First-principles data

| Compound | Space group | System | Theory | Remark | Result |
|---|---|---|---|---|---|
| N₆Nb₅Ta | P-6m2, hexagonal | - | DFT (r2SCAN) | - | unit-cell parameter a 2.951 Å; c-axis length 17.28 Å |
| S₇SeSn₄ | Cm, monoclinic | nanosheet, number of layers: 1 | PBE+D3(BJ) | - | formation enthalpy -0.4 eV per atom |
| Mo₆W(110) surface | C2/m, monoclinic | 8.7 Å slab | DFT (r2SCAN) | - | calculated band gap 0.0 eV |
| B₃GaSb₄ | P-43m, cubic | - | MS2 | - | cell volume per atom 20 Å^3/atom |
| GaVSe4 | I-4 | - | PET-MAD-S 1.6 (machine-learned potential) | - | bulk modulus B 18 GPa |
| AlGaNP | P3m1, trigonal | ε_biaxial = +2%, strain plane (0001) in the ordered-cell basis | DFT (LDA) | - | calculated ε(lowest unoccupied) − ε(highest occupied) 0.000 eV |
| Ta2O5 | Pbam | Nb substituting for Ta, 1 in 8 | DFT-PBEsol | - | unit-cell parameter a 5.680 Å; b-axis length 12.01 Å; c-axis length 3.562 Å; average bond length at the dopant site (5 nearest neighbors) 1.916 Å; relative change in mean atomic volume -0.148 % |
| In2GaAl3P2N4 | P1 | - | SevenNet-0 (machine-learned potential) | - | formation enthalpy -0.5 eV per atom |
| NaS₄ScY₂ | C2/m, monoclinic | - | DFT-PBE | - | separation of the closest pair of atoms 2.667 Å |
| B₄Rb₄S₇Se₅ | P1, triclinic | - | DFT (r2SCAN) | - | volumetric mass density 3.296 g/cm³; average nearest-neighbour interatomic distance 2.260 Å; unit-cell parameter a 5.907 Å; b-axis length 7.157 Å; c-axis length 12.29 Å; average Se nearest-neighbor distance 2.105 Å |
| Ge₃Si(10-10) surface | P6₃mc, hexagonal | 7.0 Å film with H-terminated surfaces | r²SCAN+rVV10 | - | valence band maximum below the vacuum level 4.8 eV |
| CaCu5-type Cu₅Y | - | neutral Va_{Y}, 36-atom host supercell, Cu-rich regime | optB88-vdW | doubtful: it includes the strain energy of another functional's geometry | E_f 1.7 eV |